DFT results

We ran DFT-r2SCAN on ordered Ca<sub>2</sub>N<sub>2</sub>Se<sub>0.5</sub>S<sub>0.5</sub> [C2, no. 5] and found that its density of states within about 0.4 eV of the Fermi level is 0.526 states/eV per atom, its highest zone-centre vibration of the computed cell is 1579 cm⁻¹ and its energy of mixing from Ca2N2S and Ca2N2Se in the C2/c structure is 2.923 meV/atom.
When MnCuSe<sub>2</sub> [P-4m2, no. 115] is calculated with rVV10, the net moment is 1.0 μB/atom.